Calculated properties

r²SCAN gives Au5Ag2 [C2/c] a lattice constant a of 12.92 Å, a lattice constant b of 5.030 Å, a lattice constant c of 7.543 Å, a density of 16.28 g/cm³, a mean distance to the nearest neighbour of 2.884 Å and a β of the conventional cell of 92.11 °.
r²SCAN predicts that the (11-20) surface of Ru2Ir2Co [R3m] (6.7 Å film) (remark: doubtful) has a surface energy of 2.92 J/m2.
HISS predicts that a (001)-oriented orthorhombic CaLiAs surface [Pnma] (film 7.8 angstroms in thickness) has a theoretical smallest direct gap of 1.408 eV.
r²SCAN predicts that a (110)-oriented monoclinic Ni2Pd3 surface [C2/c] (film 8.2 angstroms in thickness) has a surface energy of 1.77 J/m2.
r²SCAN predicts that a (010)-oriented monoclinic WV9 surface [P21/m] (film 6.3 angstroms in thickness) has a surface energy of 2.78 J/m2.
HISS gives a (11-20)-oriented rhombohedral NiInO3 surface [R3c] (film 5.2 angstroms in thickness) a largest spin moment on one atom of 1.021 μB.
HSE06 gives the (010) surface of Sc4GaN5 [Immm] (4.5 Å film) a theoretical smallest direct gap of 2.095 eV.
LDA gives Mn-site Cu in trigonal Rh3Mn2Sb [P-3m1] (substitution level 1/12) (remark: doubtful: it includes the strain energy of another functional's geometry) a substitution energy of -0.63 eV.